dissociation of adsorbed Rh(CH₃C(O)CHC(CH₂)O)(acetylacetonate)2 into adsorbed Rh(acetylacetonate)2 and adsorbed CH₃C(O)CHC(CH₂)O on the (100) surface of rhodium, acac: acetylacetonate by optB88-vdW//rev-vdW-DF2 (remark: the same calculation in rev-vdW-DF2 missed its lab check; close to its periodic image, so may depend on the cell's size; the barrier may be too low, as DFT didn't follow the whole path) => activation energy from the adsorbed reactant 1.05 eV